First-principles data

K2NaLiAg4I8 [P222]
functional: HLE16
hole mass (harmonic mean over directions): 0.917 m_e

LiBaGaP2 [C2/m]
functional: r²SCAN
hole mass (harmonic mean over directions): 0.356 m_e

Hf2SnS6 [P-31m], two-dimensional crystal, 1-layer-thick film
functional: optB88-vdW
hole mass (harmonic mean over directions): 0.309 m_e

Sc8Te7Se5 [Pm]
functional: r²SCAN
remark: doubtful: the gap is so narrow that the bands may be inverted
hole mass (harmonic mean over directions): 0.409 m_e

Ba3CaTeSe3 [Amm2]
functional: HSE06
hole mass (harmonic mean over directions): 0.455 m_e
energy of mixing from Ba3CaSe4 and Ba3CaTe4 in the Cmmm structure: 8.530 meV/atom

InSc2AlO6 [Cm]
functional: PBEsol
hole mass (harmonic mean over directions): 3.144 m_e

Sr2HfTiO6 [I4/m]
functional: TASK
remark: doubtful
hole mass (harmonic mean over directions): 1.725 m_e

Zn2Hg2S3Se [Pm]
functional: HSE06
remark: doubtful
hole mass (harmonic mean over directions): 0.639 m_e

Al3In2P2Sb3 [Imm2]
functional: r²SCAN
hole mass (harmonic mean over directions): 0.193 m_e
energy of mixing from In5P2Sb3 and Al5P2Sb3 in the Imm2 structure: -5.338 meV/atom

Sn3ZnO4 [Amm2]
functional: r²SCAN+D3(BJ)
hole mass (harmonic mean over directions): 0.744 m_e

CdCl2 [R-3m], sheet, 1 layer
functional: r²SCAN+D3(BJ)
remark: doubtful
hole mass (harmonic mean over directions): 1.109 m_e

PbSbO2I [Cmcm]
functional: LDA
hole mass (harmonic mean over directions): 0.855 m_e